Calculated properties

When a freestanding GaN thin film with (0001) orientation and 7 cation layers derived from the wurtzite structure (P63mc) (2×2 cell, with 3 × (OH⁻ added on the positive face and H⁺ added on the negative face), doped with 1 Y for Ga per 35 Å² cell, dopants in the outermost cation layer at the polarization's negative face) is calculated with r²SCAN on r²SCAN+rVV10 geometries (remark: not checked against measurements), the solution energy (taking up rock-salt YN and giving off wurtzite GaN) is 2.008 eV per Y.